Co2SiO4 (Pnma) by r2SCAN+U -> calculated band gap E_g 3.05 eV
zinc-blende BN by DFT-PBE -> net magnetization 0.00 μ_B/atom
ZnAuLaGe (Cmcm, No. 63), no spin by DFT-r2SCAN -> calculated band gap E_g 0.00 eV
PtBi2O2Br4 (C2/m, No. 12) by r2SCAN+rVV10 -> mass density 7.76 g/cm3, cohesion energy 3.46 eV atom⁻¹
RuFeF6 (R-3, No. 148) by DFT-r2SCAN -> mean atomic volume 12.4 Å^3/atom
Pd2MnYSb2 (P-4m2, No. 115) by DFT-PBE -> mean atomic volume 22.3 Å^3/atom
double perovskite Sr2AlTaO6 (Fm-3m) by DFT-r2SCAN -> mass density 6.74 g/cm3, energy relative to competing phases -55 meV atom⁻¹, cohesion energy 6.57 eV atom⁻¹
MgAl2Se4 (R-3m) by r2SCAN+rVV10 -> mass density 3.90 g/cm3, energy relative to competing phases 23 meV atom⁻¹, cohesion energy 4.00 eV atom⁻¹
Gd7P3Se6 (P-31m, No. 162) by DFT-PBE -> mean atomic volume 27.7 Å^3/atom
betaII-CoLi2SiO4 by DFT-PBE -> enthalpy of formation -2.07 eV atom⁻¹
SnBaCsSbTe2 (Cmcm, No. 63) by DFT-PBE -> mean atomic volume 48.2 Å^3/atom
NiRb2P2 (Pmma, No. 51) by DFT-HSE06 -> calculated band gap E_g 1.72 eV
NiMnTiO4 (Imma) by DFT-r2SCAN -> enthalpy of formation -2.34 eV atom⁻¹
CuAgCl4 (P21/c, No. 14) by rev-vdW-DF2 -> calculated band gap E_g 0.00 eV
orthorhombic perovskite ScYO3 by DFT-HSE06 -> calculated band gap E_g 6.37 eV [measured: ScYO3 (phase not stated): band gap = 5.8 eV (film, co-sputtered on Ge)]
V4Ti2H13 (Amm2, No. 38) by DFT-PBEsol -> mean atomic volume 6.0 Å^3/atom
NH4HPCl3 (P-1, No. 2) by r2SCAN+D4 -> enthalpy of formation -0.62 eV atom⁻¹
TaVO5 (Pnma) by r2SCAN+U -> shear modulus of elasticity 47.5 GPa, Young modulus 126 GPa
Na2ThF6 (P321) by DFT-r2SCAN -> net magnetization 0.00 μ_B/atom
Be2LiH5 (P21, No. 4) by DFT-PBE -> mean atomic volume 8.3 Å^3/atom
AgAuC2N2 (Immm, No. 71) by DFT-r2SCAN -> mean atomic volume 17.1 Å^3/atom
Li5OCl3 (P63/mcm, No. 193) by DFT-HSE06 -> calculated direct gap E_g^dir 5.46 eV
ScCuBaSe3 (C2/m, No. 12) by vdW-DF3-opt2 -> mean atomic volume 24.4 Å^3/atom
IrFe2MnO8 (C2/m, No. 12) by DFT-r2SCAN -> net magnetization 0.39 μ_B/atom